DFT results

Compound & Symmetry & Case & Theory & Result \\
\hline
TiWCo8Al2 & P3m1 & neutral Co vacancy (site 4 of 4), 36-atom cell & r2SCAN & N(E) within ~0.4 eV of EF 0.882 states/eV per atom; near-EF spin polarization -33.11 %; total magnetic moment per cell 37.08 Bohr magnetons; maximum site-projected spin moment 1.819 Bohr magnetons \\
B19 TiPd & Pmma & - & r2SCAN & N(E) within ~0.4 eV of EF 1.075 states/eV per atom \\